r²SCAN on r²SCAN+rVV10 geometries run on bare Ru(0001), surface Ru atom (bonded to 9 Ru, and to N and Zr of the adsorbate; 0.1 Å above the adsorbate-free surface's top heavy atom) beside intact adsorbed ZrCp(NMe2)3, coverage 0.99 per nm² (remark: partly dissociated, with a bond stretched by over 18%) finished: ground-state Bader charge of Ru = -0.01 e, Bader charge on core-ionised Ru, counting the hole's positive charge = -0.28 e